Calculated properties

ωB97M-V/C-PCM//B3LYP-D4 predicts that the aqueous cleavage of the Ge-O bond of Ge(GeH3)3-OGeH3 (a cluster model of germanium's native oxide) by H2O2 (keeping its O-O bond) (3 added explicit waters, c(etchant) = 1 mol/L, associative path instead of the lowest path located) (remark: this method missed its lab check; rough, as a constrained structure stands in for a saddle) has a maximum Gibbs energy rise from the reactants or any minimum to a later transition state at 25 °C of 133.5 kJ mol⁻¹.

LC-ωPBE-D3(BJ)/SMD//B3LYP-D4 gives Si–Si bond oxidation in SiH2(SiH3)-SiH3 (Si cluster model) by aqueous HO2⁻ (extra explicit H2O: 2, etchant: 1 mol/L, path: alternative to lowest found, mechanism: multistep oxidation) (remark: this method missed its lab check) a maximum Gibbs energy rise from the reactants or any minimum to a later transition state at 25 °C of 84.9 kJ mol⁻¹.

r2SCAN-D4/SMD//B3LYP-D4 gives the aqueous cleavage of the Si-O bond of SiF-O at a corner of the prism Si6O9, on the edge between its two triangles, whose other corners bear H (a cluster model of SiO2) by water (pure water, 3 explicit water molecules added, associative alternative to the lowest pathway identified) (remark: this method missed its lab check) a maximum Gibbs energy rise from the reactants or any minimum to a later transition state at 25 °C of 54.7 kJ mol⁻¹.

LC-ωPBE-D3(BJ)/SMD//B3LYP-D4 gives Si–Si bond scission by HF2⁻ in water for the silicon model cluster Si(SiH3)F2–SiH3 (4 added explicit waters, c(etchant) = 1 mol/L, associative path instead of the lowest path located) (remark: this method missed its lab check; rough, as a constrained structure stands in for a saddle) a maximum Gibbs energy rise from the reactants or any minimum to a later transition state at 25 °C of 74.6 kJ mol⁻¹.

DLPNO-CCSD(T)/CBS//B3LYP-D4 plus ωB97M-V/SMD solvation gives the attack of the HO2⁻ anion on the Si-N bond of the silicon nitride model cluster Si(NH2)(OH)2-NH2 in aqueous solution, cleaving it with the O-O bond of the anion preserved (3 added explicit waters, c(etchant) = 1 mol/L, associative path instead of the lowest path located) (remark: this method missed its lab check; ωB97M-V's Si-N barriers are far below those from measured etch rates) a maximum Gibbs energy rise from the reactants or any minimum to a later transition state at 25 °C of 45.0 kJ mol⁻¹.

LC-ωPBE-D3(BJ)/SMD//B3LYP-D4 predicts that the aqueous reaction in which HF breaks the Sn-O bond of the Sn(CH3)2(OH)-OSn(OH)2CH3 cluster (a model for a tin-oxo metal oxide resist) (3 extra explicit H2O, [etchant] = 1 M, incoming ligand coordinates to the metal first) (remark: this method missed its lab check; the metal has fewer neighbors than in many solids, so may react far more easily than its film; the metal may hold too few waters; ωB97M-V's barriers on metals are below measured ones; forms with a further bridge, which can be much lower, were left out) has a maximum Gibbs energy rise from the reactants or any minimum to a later transition state at 25 °C of 27.4 kJ mol⁻¹ and a log₁₀(k_TST/s⁻¹) per bond (25 °C, [etchant] = 1 M) of 8.0.

ωB97M-V/C-PCM//B3LYP-D4 gives Si–Si bond oxidation in SiF3-SiH2F (Si cluster model) by aqueous HO2⁻ (1 M etchant, +3 explicit H2O, multi-step oxidation) (remark: this method missed its lab check) a maximum Gibbs energy rise from the reactants or any minimum to a later transition state at 25 °C of 46.8 kJ mol⁻¹ and a log₁₀(k_TST/s⁻¹) per bond (25 °C, [etchant] = 1 M) of 4.6.

LC-ωPBE-D3(BJ)/SMD//B3LYP-D4 gives peracetic acid (PAA) oxidation of the Si–Si bond of the Si model cluster Si(OH)3–SiF3 in aqueous solution (1 M etchant, +3 explicit H2O, multi-step oxidation) (remark: this method missed its lab check) a maximum Gibbs energy rise from the reactants or any minimum to a later transition state at 25 °C of 49.4 kJ mol⁻¹ and a log₁₀(k_TST/s⁻¹) per bond (25 °C, [etchant] = 1 M) of 4.1.

ωB97M-V/C-PCM//B3LYP-D4 predicts that the cleavage of the Ti–O bond of the titanium silicate cluster model Ti(OSiH3)2(OH)-OSiH3 by OH⁻ in water (1 M etchant, +3 explicit H2O, hydrolytic cleavage) (remark: this method missed its lab check; the metal has fewer neighbors than in many solids, so may react far more easily than its film; the metal may hold too few waters; ωB97M-V's barriers on metals are below measured ones; forms with a further bridge, which can be much lower, were left out) has a maximum Gibbs energy rise from the reactants or any minimum to a later transition state at 25 °C of 21.6 kJ mol⁻¹ and a log₁₀(k_TST/s⁻¹) per bond (25 °C, [etchant] = 1 M) of 9.0.

PBE0-D3(BJ)/SMD//B3LYP-D4 gives the breaking of the germanium–silicon bond of Ge(OH)3-SiH3, a cluster mimicking SiGe, by the F⁻ anion with the NH4⁺ cation in water (reactants plus 3 explicit H2O, preformed etchant complex conc. 1 M, associative mechanism, alt. to lowest path found) (remark: this method missed its lab check; ωB97M-V's barriers for Ge and SiGe are far above those from measured etch rates) a maximum Gibbs energy rise from the reactants or any minimum to a later transition state at 25 °C of 143.5 kJ mol⁻¹.

ωB97M-V/C-PCM//B3LYP-D4 gives the aqueous cleavage of the Y-O bond of YCl2(H2O)-OY(OH)2(H2O) (a cluster model of Y2O3) by F⁻ (3 further explicit waters, etchant at 1 mol/L, an alternative to the lowest path found, a path on which the metal first binds the new group) (remark: this method missed its lab check; the metal has fewer neighbors than in many solids, so may react far more easily than its film; the metal may hold too few waters; ωB97M-V's barriers on metals are below measured ones; forms with a further bridge, which can be much lower, were left out) a maximum Gibbs energy rise from the reactants or any minimum to a later transition state at 25 °C of 85.3 kJ mol⁻¹.

ωB97M-V/C-PCM//B3LYP-D4 predicts that the aqueous cleavage of the Si-O bond of Si-OH at a corner of the cage Si4O6, whose other corners bear H (a cluster model of SiO2) by HF2⁻ (microsolvated by 3 extra waters, 1 mol/L etchant, associative route) (remark: this method missed its lab check) has a maximum Gibbs energy rise from the reactants or any minimum to a later transition state at 25 °C of 37.7 kJ mol⁻¹ and a log₁₀(k_TST/s⁻¹) per bond (25 °C, [etchant] = 1 M) of 6.2.

PBE0-D3(BJ)/SMD//B3LYP-D4 predicts that Si-Si bond breaking by HO2⁻ in water via the O-O-preserving pathway for silicon modeled as a Si(SiH3)F2-SiH3 cluster (microsolvated by 3 extra waters, 1 mol/L etchant, associative route) (remark: this method missed its lab check; another of the molecules may react from a side branch more easily) has a maximum Gibbs energy rise from the reactants or any minimum to a later transition state at 25 °C of 60.0 kJ mol⁻¹ and a log₁₀(k_TST/s⁻¹) per bond (25 °C, [etchant] = 1 M) of 2.3.

r2SCAN-D4/SMD//B3LYP-D4 gives Si–Br bond scission by HF2⁻(aq) in the Si(SiH3)3–Br cluster representing a halogen-etched Si surface (no further explicit waters, etchant at 1 mol/L, associative path) (remark: this method missed its lab check; rough, as its top isn't a saddle; with so few waters the barrier may be far off) a maximum Gibbs energy rise from the reactants or any minimum to a later transition state at 25 °C of 21.4 kJ mol⁻¹ and a log₁₀(k_TST/s⁻¹) per bond (25 °C, [etchant] = 1 M) of 9.0.

r2SCAN-D4/SMD//B3LYP-D4 gives H2O2-mediated Al-N cleavage of cluster Al(NH2)2(NH3)-NHAl(NH2)2(NH3) (modelling AlN) in aqueous solution, O-O bond kept (3 extra explicit H2O, [etchant] = 1 M, incoming ligand coordinates to the metal first) (remark: this method missed its lab check; the metal has fewer neighbors than in many solids, so may react far more easily than its film; the metal may hold too few waters; ωB97M-V's barriers on metals are below measured ones; forms with a further bridge, which can be much lower, were left out) a Δ‡G at 25 °C (greatest increase from the reactants or any preceding local minimum, counting those off the path) of 54.3 kJ mol⁻¹ and a log₁₀(k_TST/s⁻¹) per bond (25 °C, [etchant] = 1 M) of 3.3.

PBE0-D3(BJ)/SMD//B3LYP-D4 gives aqueous-phase oxidation of GeH3-H at the Ge-H bond by the ClO⁻ anion (3 additional explicit water molecules, 1 M etchant, single-step oxidation) (remark: this method missed its lab check; B3LYP-D4 and ωB97M-V disagree, so the saddle may be misplaced; only the oxidant's O transfer was searched, and its Cl transfer may be much faster; ωB97M-V's barriers for Ge and SiGe are far above those from measured etch rates) a maximum Gibbs energy rise from the reactants or any minimum to a later transition state at 25 °C of 107.4 kJ mol⁻¹ and a log₁₀(k_TST/s⁻¹) per bond (25 °C, [etchant] = 1 M) of -6.0.

ωB97M-V/SMD//B3LYP-D4 predicts that the aqueous cleavage of the Si-C bond of SiF3-CH2SiH3 (a cluster model of SiC or SiCO) by water (helped by NH3) (microsolvated by 3 extra waters, 1 mol/L etchant, associative route) (remark: this method missed its lab check) has a maximum Gibbs energy rise from the reactants or any minimum to a later transition state at 25 °C of 135.2 kJ mol⁻¹, a log₁₀(k_TST/s⁻¹) per bond (25 °C, [etchant] = 1 M) of -10.9 and a log10 k_Eyring (second order, per bond, k in L mol⁻¹ s⁻¹, dilute limit, 25 °C) of -7.7.

ωB97M-V/SMD//B3LYP-D4 gives H3PO4-promoted aqueous hydrolysis of the Si–H bond in a Si(SiH3)(OH)2-H cluster representing silicon (microsolvated by 3 extra waters, 1 mol/L etchant, associative route) (remark: this method missed its lab check) a maximum Gibbs energy rise from the reactants or any minimum to a later transition state at 25 °C of 94.5 kJ mol⁻¹, a log₁₀(k_TST/s⁻¹) per bond (25 °C, [etchant] = 1 M) of -3.8 and a log10 k_Eyring (second order, per bond, k in L mol⁻¹ s⁻¹, dilute limit, 25 °C) of -3.8.

ωB97M-V/SMD//B3LYP-D4 gives acid hydrolysis of the Si–O bond in the SiO2 cluster model SiF3-OSi(OH)3 by aqueous H3O⁺ (1 explicit waters added, 1 mol/L etchant, associative (A) path, not the lowest-lying path found) (remark: this method missed its lab check; with so few waters the barrier may be far off) a maximum Gibbs energy rise from the reactants or any minimum to a later transition state at 25 °C of 105.2 kJ mol⁻¹.

LC-ωPBE-D3(BJ)/SMD//B3LYP-D4 predicts that the aqueous-phase scission of the Si-O linkage by H2F3⁻ in the Si(CH3)2(OH)-OSiH3 cluster representing an organosilicate low-κ dielectric (microsolvated by 3 extra waters, 1 mol/L etchant, associative route) (remark: this method missed its lab check) has a maximum Gibbs energy rise from the reactants or any minimum to a later transition state at 25 °C of 79.6 kJ mol⁻¹ and a log₁₀(k_TST/s⁻¹) per bond (25 °C, [etchant] = 1 M) of -1.2.

LC-ωPBE-D3(BJ)/SMD//B3LYP-D4 predicts that the Si-H bond of Si(SiH3)F2-H, a model cluster for silicon, oxidized by aqueous H2O2 in the presence of HF (stepwise oxidation by 1 molar preassociated etchant with 3 added explicit waters) (remark: this method missed its lab check) has a maximum Gibbs energy rise from the reactants or any minimum to a later transition state at 25 °C of 95.9 kJ mol⁻¹ and a common logarithm of the transition-state theory (TST) rate per bond per second with 1 molar pre-associated etchant at 25 °C of -4.0.

LC-ωPBE-D3(BJ)/SMD//B3LYP-D4 gives hydrolytic cleavage of the B–N bond of the BN cluster B(OH)2-NHBH2 in aqueous solution (pure water, 3 explicit water molecules added, associative alternative to the lowest pathway identified) (remark: this method missed its lab check; a structure keeps a stray imaginary mode) a maximum Gibbs energy rise from the reactants or any minimum to a later transition state at 25 °C of 100.2 kJ mol⁻¹.

ωB97M-V/C-PCM//B3LYP-D4 gives F⁻-assisted aqueous-phase H2O2 oxidation of Si-H in SiH3-H (stepwise oxidation by 1 molar preassociated etchant with 3 added explicit waters) (remark: this method missed its lab check) a maximum Gibbs energy rise from the reactants or any minimum to a later transition state at 25 °C of 118.1 kJ mol⁻¹ and a common logarithm of the transition-state theory (TST) rate per bond per second with 1 molar pre-associated etchant at 25 °C of -7.9.

ωB97M-V/C-PCM//B3LYP-D4 predicts that acid hydrolysis of the Mo–O bond in the MoO3 cluster model MoO2(OH)-OMoO2OH by aqueous H3O⁺ (1 M etchant, +3 explicit H2O, hydrolytic cleavage) (remark: this method missed its lab check; the metal has fewer neighbors than in many solids, so may react far more easily than its film; the metal may hold too few waters; ωB97M-V's barriers on metals are below measured ones; forms with a further bridge, which can be much lower, were left out) has a maximum Gibbs energy rise from the reactants or any minimum to a later transition state at 25 °C of 34.8 kJ mol⁻¹ and a log₁₀(k_TST/s⁻¹) per bond (25 °C, [etchant] = 1 M) of 6.7.